First-principles data

Within PBEsol, the (11-20) surface of VWCN [R3m] (7.5 Å film) is found to have a mean distance to the nearest neighbour of 1.947 Å, a distance between the film's outermost nuclei of 6.276 Å and a shortest distance between two atoms of 1.863 Å.
A substitutional tellurium impurity at the antimony site in Al3PAsSb [Cm] (1 out of 6) was studied in PBEsol, where its lattice constant a equals 13.47 Å, its lattice constant b equals 4.068 Å, its lattice constant c equals 5.757 Å, its mean distance from the doped site to its 4 nearest neighbours equals 2.715 Å and its change in volume per atom equals -0.386 %.
CsKNa2Se2 [P-4m2] was studied in PET-OMAD-S (machine-learned potential), where its volume equals 35.1 Å³ per atom.
Within optB88-vdW, 3R-molybdenum diselenide is found to have a formation energy of -0.66 eV per atom. Experiment gives MoSe2 (P63/mmc) a formation enthalpy of -234.4 kJ/mol, or -0.8098 eV/atom (298 K, fluorine combustion calorimetry).
Within r2SCAN, a neutral beryllium-on-magnesium antisite in MgBe2As2 [P-3m1] (45-atom host supercell) is found to have a mean outward shift of the defect site's first shell of neighbours of -0.017 Å and a largest shift of a host atom of 0.121 Å.
Within PBEsol+D3, a two-dimensional (2D) nanosheet of Sb2S2BrI [Pmn21] (2-layer) is found to have an electron affinity of 4.11 eV.
A two-dimensional (2D) nanosheet of Cr2Si2TeS5 was studied in WC (remark: not the ground state; doubtful: it includes the strain energy of another functional's geometry), where its formation energy equals -0.53 eV per atom.
Within r2SCAN, a neutral Ge vacancy (next to 4 Ge) in SiGe7 [P-43m] (64-atom cell, Ge-rich) (remark: doubtful: it includes the strain energy of another functional's geometry) is found to have a formation energy of 3.05 eV.
A neutral Cl-on-Li antisite in Na2Li4CdCl8 [I4/mmm] (30-atom cell) was studied in PBE, where its mean outward shift of the defect site's first shell of neighbours equals 0.231 Å and its largest shift of a host atom equals 0.743 Å.
Within rev-vdW-DF2, ZrSSe [P-3m1] is found to have a lattice constant a of 3.714 Å, a lattice constant c of 11.97 Å, a density of 4.697 g/cm³, a mean distance to the nearest neighbour of 2.607 Å and a mean spacing of the layers of 5.986 Å.
A neutral missing molybdenum atom (next to 4 Mo and 4 W) in ordered W0.25Mo0.75 [P4/mmm] (32-atom host supercell) was studied in PBEsol, where its density of states within about 0.4 eV of the Fermi level equals 0.570 states/eV per atom.
Within Stillinger-Weber (force field), CdHgSeTe [P3m1] is found to have a shear modulus (Hill average) of 19.50 GPa, a Young's modulus (Hill average) of 51.36 GPa, an elastic constant C11 of 74.47 GPa, an elastic constant C12 of 35.43 GPa, an elastic constant C13 of 30.78 GPa and an elastic constant C33 of 77.20 GPa.
Within r2SCAN, In8Te3Se3S2 [P3m1] is found to have a theoretical widest gap near the Fermi level of 0.499 eV and a theoretical gap between filled and empty levels of 0.499 eV.
The (010) surface of Ge3Si [Imm2] (6.5 Å film, hydrogen-capped) was studied in r2SCAN, where its theoretical smallest direct gap equals 1.160 eV.
Within SevenNet-l3i5 (machine-learned potential), ordered PbTe0.75S0.25 [Pm-3m] is found to have a volume of 33.7 Å³ per atom.
Within r2SCAN, the (1 1 0) facet of SC16 gallium arsenide [Pa-3] (12.2 Å slab) is found to have an ionization energy of 4.81 eV. Measurements on GaAs (F-43m) find an ionisation energy of 5.47 eV (single crystal, (110) face, cleaved surface, photoelectric yield spectra).
A substitutional sulfur impurity at the chlorine site in K3BaSe2Cl [P4/mmm] (1 out of 4) was studied in r2SCAN, where its substitution energy equals 2.38 eV.
Within PBEsol, a substitutional phosphorus impurity at the oxygen site (site 1 of 5) in HfWO5 [Pmc21] (10% P doping) is found to have a lattice constant a of 3.765 Å, a lattice constant b of 5.935 Å and a mean distance from the doped site to its 2 nearest neighbours of 2.397 Å.
A two-dimensional (2D) nanosheet of BiSb3Se2Te4 [Cm] (1-layer slab) was studied in PBE+D3(BJ), where its electron affinity equals 4.31 eV.
A (110) film of GaSb (about 13 Å thick, with As for the outermost Sb) was studied in PBE, where its theoretical band gap equals 0.39 eV.
Within optB88-vdW, In substituting for Si in LuRu2Si2 [I4/mmm] (1 in 10) (remark: doubtful: it includes the strain energy of another functional's geometry) is found to have a substitution energy of 2.58 eV.
Within PBE+D3(BJ), a neutral missing tellurium atom (next to 3 Ti) in TiSnS2Te2 [P3m1] (24-atom supercell, referenced to the pure elements) is found to have a formation energy of 2.35 eV.
KCoMnAs2 [I-4m2] was studied in PET-OMat-S (machine-learned potential) (remark: without LO-TO splitting), where its highest zone-center phonon equals 290 cm⁻¹.
Within r2SCAN+D4, a sheet of AlCl3 [C2/m] (1 layer) is found to have a cleavage energy of 0.16 J/m².